When Pd3CuAgSb (space group Pmma) (2 + 2 superlattice) is calculated with r²SCAN, the average distance from Cu to its 12 nearest neighbors is 2.774 Å. We ran r²SCAN on orthorhombic Mo₄Co₂CuNi (space group Pmm2) ((1,1) superlattice) and found that its average distance from Cu to its 12 nearest neighbors is 2.636 Å. We ran r²SCAN on monoclinic MoNi₃Cu₂Pd₂ (space group Pm) ((2,2) superlattice) and found that its average distance from Cu to its 12 nearest neighbors is 2.570 Å and its average distance from Pd to its 12 nearest neighbors is 2.641 Å. When Ni3Cu (space group C2/m) is calculated with GGA-PBEsol, the average distance from Cu to its 12 nearest neighbors is 2.470 Å. We ran r²SCAN on orthorhombic CuIrAl₁₀ (space group Pmmm) ((2,2) superlattice) and found that its average distance from Cu to its 12 nearest neighbors is 2.658 Å.